DFT results

| Formula | Symmetry | Case | Method | Energy required to liberate one N2 molecule [eV per molecule] | Mass of N2 liberated in step 1 per unit mass of starting material [%] |
|---|---|---|---|---|---|
| antiperovskite Fe3PtN | - | species: N2 | r2SCAN | 0.54 | 3.7 |
| Ca3Ga2N4 | C2/c | species: N2 | r2SCAN | 2.19 | 4.4 |